r2SCAN meta-GGA predicts that Fe3IrPt6 (No. 11) has an electrons per atom (filled shells, Fe 3d) of 6.5, a band centre from the Fermi level (filled shells, Fe 3d) of -3.57 eV, an electrons per atom (filled shells, Ir 5d) of 8.0, a band centre from the Fermi level (filled shells, Ir 5d) of -3.38 eV, an electrons per atom (filled shells, Pt 5d) of 9.0 and a band centre from the Fermi level (filled shells, Pt 5d) of -3.74 eV.
r2SCAN meta-GGA predicts that Sr2Ag4ZnGa3 (No. 115) has an electrons per atom (filled shells, Ag 4d) of 9.8, a band centre from the Fermi level (filled shells, Ag 4d) of -5.22 eV, an electrons per atom (filled shells, Zn 3d) of 10, a band centre from the Fermi level (filled shells, Zn 3d) of -7.52 eV, an electrons per atom (filled shells, Ga 4s) of 1.5 and a band centre from the Fermi level (filled shells, Ga 4s) of -6.22 eV.
r2SCAN meta-GGA gives Mn2Pt3Ga (No. 12) an electrons per atom (filled shells, Ga 4p) of 2.5 and a band centre from the Fermi level (filled shells, Ga 4p) of -4.57 eV.
r2SCAN meta-GGA predicts that Ti2Zn3Ga3 (No. 47) has an electrons per atom (filled shells, Ga 4p) of 2.7 and a band centre from the Fermi level (filled shells, Ga 4p) of -3.81 eV.
r2SCAN meta-GGA predicts that Ni2PtSb (P4/mmm) has an electrons per atom (filled shells, Ni 3d) of 8.9, a band centre from the Fermi level (filled shells, Ni 3d) of -1.93 eV, an electrons per atom (filled shells, Pt 5d) of 9.1, a band centre from the Fermi level (filled shells, Pt 5d) of -4.09 eV, an electrons per atom (filled shells, Sb 5s) of 1.6 and a band centre from the Fermi level (filled shells, Sb 5s) of -10.99 eV.
r2SCAN+U gives Tl2HgUI6 (P1) an electrons per atom (filled shells, U 5f) of 2.8, a band centre from the valence band top (filled shells, U 5f) of -0.77 eV, an electrons per atom (filled shells, I 5p) of 5.2 and a band centre from the valence band top (filled shells, I 5p) of -1.29 eV.
r2SCAN+rVV10 predicts that C10H12N2O2 (P-1) has an electrons per atom (filled shells, C 2p) of 2.8, a band centre from the valence band top (filled shells, C 2p) of -5.29 eV, an electrons per atom (filled shells, H 1s) of 0.7, a band centre from the valence band top (filled shells, H 1s) of -5.92 eV, an electrons per atom (filled shells, O 2p) of 4.4 and a band centre from the valence band top (filled shells, O 2p) of -4.14 eV.
r2SCAN+rVV10 predicts that C12H15N3O (No. 2) has an electrons per atom (filled shells, C 2p) of 2.8, a band centre from the valence band top (filled shells, C 2p) of -5.25 eV, an electrons per atom (filled shells, H 1s) of 0.7, a band centre from the valence band top (filled shells, H 1s) of -5.94 eV, an electrons per atom (filled shells, O 2p) of 4.7 and a band centre from the valence band top (filled shells, O 2p) of -3.08 eV.
r2SCAN+U gives Ag2Ni(BO3)2 (No. 12) an electrons per atom (filled shells, O 2p) of 4.9 and a band centre from the valence band top (filled shells, O 2p) of -3.52 eV.
r2SCAN+rVV10 predicts that Bi2Se3 (bismuth selenide) (No. 12) has an electrons per atom (filled shells, Bi 6s) of 2.0, a band centre from the valence band top (filled shells, Bi 6s) of -10.20 eV, an electrons per atom (filled shells, Bi 6p) of 2.4, an electrons per atom (filled shells, Se 4p) of 4.5 and a band centre from the valence band top (filled shells, Se 4p) of -2.05 eV.
r2SCAN meta-GGA predicts that Ag2HgF5 (No. 15) has an electrons per atom (filled shells, Ag 4d) of 9.6, a band centre from the Fermi level (filled shells, Ag 4d) of -2.02 eV, an electrons per atom (filled shells, Hg 5d) of 9.9, a band centre from the Fermi level (filled shells, Hg 5d) of -5.03 eV, an electrons per atom (filled shells, F 2p) of 5.7 and a band centre from the Fermi level (filled shells, F 2p) of -3.90 eV.
r2SCAN meta-GGA gives Cs4Pb3F10 (I4/mmm) an electrons per atom (filled shells, F 2p) of 5.7 and a band centre from the valence band top (filled shells, F 2p) of -3.77 eV.
r2SCAN meta-GGA gives Ba3Au3O (C2/m) an electrons per atom (filled shells, Ba 5p) of 5.9, a band centre from the Fermi level (filled shells, Ba 5p) of -13.81 eV, an electrons per atom (filled shells, Au 5d) of 9.9, a band centre from the Fermi level (filled shells, Au 5d) of -4.38 eV, an electrons per atom (filled shells, O 2p) of 5.2 and a band centre from the Fermi level (filled shells, O 2p) of -3.35 eV.
r2SCAN meta-GGA gives Ca3Ir2Zn9 (No. 71) an electrons per atom (filled shells, Ir 5d) of 8.6, a band centre from the Fermi level (filled shells, Ir 5d) of -2.39 eV, an electrons per atom (filled shells, Zn 3d) of 10 and a band centre from the Fermi level (filled shells, Zn 3d) of -7.44 eV.
r2SCAN meta-GGA gives MnIrPt6 (C2/m) an electrons per atom (filled shells, Mn 3d) of 5.5, a band centre from the Fermi level (filled shells, Mn 3d) of -2.96 eV, an electrons per atom (filled shells, Ir 5d) of 7.9, a band centre from the Fermi level (filled shells, Ir 5d) of -3.16 eV, an electrons per atom (filled shells, Pt 5d) of 9.0 and a band centre from the Fermi level (filled shells, Pt 5d) of -3.57 eV.
r2SCAN meta-GGA gives TmPt2B (P6222) an electrons per atom (filled shells, Tm 5d) of 2.0, a band centre from the Fermi level (filled shells, Tm 5d) of -3.32 eV, an electrons per atom (filled shells, Pt 5d) of 8.8, a band centre from the Fermi level (filled shells, Pt 5d) of -4.08 eV, an electrons per atom (filled shells, B 2p) of 2.6 and a band centre from the Fermi level (filled shells, B 2p) of -4.81 eV.